{"formula": "CH3Cl3Sn", "sg": "Pnma", "case": "1 GPa", "xc": "rVV10", "remark": "doubtful", "hole mass (harmonic mean over directions) [m_e]": 1.280}
{"formula": "Nb7Ni6", "sg": "R-3m", "xc": "DFT (PBEsol)", "volume [Å³ per atom]": 14.0}
{"formula": "CuBiSb", "sg": "I4mm", "xc": "HSE06+D3(BJ)", "remark": "doubtful", "density of states within about 0.2 eV of the Fermi level [states/eV per atom]": 0.373, "mean Fermi velocity [10⁵ m/s]": 11.07}
{"formula": "MgHg2S3", "sg": "Cc", "xc": "mTASK", "calculated smallest direct gap [eV]": 1.964}
{"formula": "CoCuAl", "sg": "F-43m", "xc": "DFT (PBEsol)", "volume [Å³ per atom]": 13.6}
{"formula": "Ni3Ga", "sg": "I4/mmm", "xc": "r2SCAN meta-GGA", "density of states within about 0.2 eV of the Fermi level [states/eV per atom]": 1.260, "mean Fermi velocity [10⁵ m/s]": 1.896, "shear modulus (Hill average) [GPa]": 70.16, "Young's modulus (Hill average) [GPa]": 188.9, "elastic constant C11 [GPa]": 280.4, "elastic constant C12 [GPa]": 138.8}
{"formula": "La3TiO", "sg": "Pm-3m", "xc": "SevenNet-0 (machine-learned potential)", "bulk modulus [GPa]": 51}
{"formula": "Rh6Pt", "sg": "C2/m", "xc": "MS1", "calculated band gap [eV]": 0.00}
{"formula": "VCo3", "sg": "P63/mmc", "case": "+1.5% (0001) biaxial strain", "xc": "MS0", "calculated band gap [eV]": 0.00}
{"formula": "V2PdAu", "sg": "P4/mmm", "xc": "PET-OMat-S (machine-learned potential)", "shear modulus (Hill average) [GPa]": 83.36, "Young's modulus (Hill average) [GPa]": 215.3, "elastic constant C11 [GPa]": 230.3, "elastic constant C12 [GPa]": 165.5, "elastic constant C13 [GPa]": 115.4, "elastic constant C33 [GPa]": 296.1}
{"formula": "As4Se2S3", "sg": "C2/c", "xc": "revPBE0", "remark": "doubtful", "extinction coefficient at 589 nm": 0.000}
{"formula": "ScInAlN3", "sg": "P3m1", "case": "-1.2% [0001] uniaxial strain", "xc": "HSE06 hybrid DFT", "calculated band gap [eV]": 2.03}
{"formula": "Sc8Si", "sg": "I4/mmm", "xc": "r2SCAN meta-GGA", "energy of formation [eV per atom]": -0.11}
{"formula": "BaSr3Pd", "sg": "I4mm", "xc": "HSE03", "elastic constant C33 [GPa]": 20.52, "elastic constant C44 [GPa]": 9.08, "Poisson's ratio (Hill average)": 0.224, "longitudinal speed of sound in a polycrystal [km/s]": 2.794, "transverse speed of sound in a polycrystal [km/s]": 1.666, "elastic Debye temperature [K]": 150.5}
{"formula": "lead zirconium oxide", "sg": "Amm2", "xc": "r2SCAN meta-GGA", "onset of strong absorption (10 per μm) [eV]": 4.255, "reflectance at 589 nm [%]": 17.70, "refractive index at 589 nm": 2.453, "extinction coefficient at 589 nm": 0.000, "refractive index at 193 nm": 2.573, "extinction coefficient at 193 nm": 2.038, "observed": "PbZrO3 (Pbam): refractive index = 2.2 (at 589 nm, greatest principal value)"}
{"formula": "Pd5PtSn8", "sg": "P2/m", "xc": "SevenNet-l3i5 (machine-learned potential)", "volume [Å³ per atom]": 21.8}